Formula  Space group  Method  Formation enthalpy [eV atom⁻¹]
Ga3AlN3As  No. 156  SCAN+rVV10  -0.4